crystal & symmetry & system & functional & result \\
\hline
LaRhSi2 & R-3m & - & DFT-r2SCAN & formation energy per atom -0.97 eV/atom \\
ZrCoP & P63/mmc & - & DFT-r2SCAN & formation energy per atom -1.09 eV/atom \\
InSnMoO6 & P42nm & 119Sn Mössbauer spectrum & DFT-r2SCAN & Sn isomer shift δ (vs. CaSnO3 or SnO2) 0.20 mm/s; quadrupole splitting ΔE_Q of Sn -0.73 mm/s; electric field gradient V_zz at Sn 8.13 ×10²¹ V/m²; η of the EFG at Sn 0.72 \\
Ti3CuZn12 & P4/mmm & - & DFT-r2SCAN & normalized volume derivative of the magnetic moment, (V/M)(dM/dV) 11.5; bulk modulus of elasticity 112 GPa \\